formula; symmetry; case; theory; maximum dynamically screened moment of a d shell in the paramagnetic state [μB]; max. instantaneous d moment [μB]; quasiparticle mass enhancement 1/Z
cubic Mn6FeGaO2; Fm-3m; in the Mn6FeGaN2 lattice; PBEsol+DMFT; 1.658; 2.377; 2.753
rhombohedral Co3PO8; R-3m; pressure: 20 GPa; PBEsol+DMFT; 0.598; 1.394; 2.099
trigonal Fe6N; P-31m; -; PBEsol+DMFT; 1.236; 2.158; 2.916
trigonal SrNi2O6; P-31m; -; PBEsol+DMFT; 0.130; 1.255; 1.089